Computed values

formula & space group & system & functional & work function [eV] \\
\hline
W$_{4}$CoB$_{4}$ & C2/m & (11$\bar{2}$) face, treated as non-magnetic & r²SCAN & 4.87 \\
Sc2CoGa & P4/mmm & (110) surface & r²SCAN & 3.91 \\